a-InGaZnO4 obtained at a quenching rate of 270 K ps⁻¹, O atom (neighbours Ga at 1.85 Å (which has 5 O), In at 2.09 Å (6 O), In at 2.11 Å (5 O); 2.78 Å from the defect) at an O vacancy holding two H (charge 0; as two H on metals; the missing O was bonded to 2 In and 2 Zn; nearest metals Zn at 1.8 Å, Zn at 2.0 Å, In at 2.2 Å, Ga at 3.4 Å and Ga at 3.5 Å)
functional: HSE06 on r2SCAN geometries
remark: such values missed their lab check; a learned potential made the glass; includes a lasting rearrangement of the glass
quadrupole coupling C_Q of ¹⁷O: 6.20 MHz
field-gradient asymmetry η: 0.21

Hf0.5Zr0.5O2:(La,W) in the polar Pca2₁ phase, on 12.5% and 6.25% of cation sites respectively, fully relaxed Hf13Zr13La4W2O64 supercell, one special quasi-random structure
functional: r2SCAN+rVV10
remark: not checked against measurements
lattice constant a: 5.333 Å
lattice constant b: 5.122 Å
lattice constant c: 5.142 Å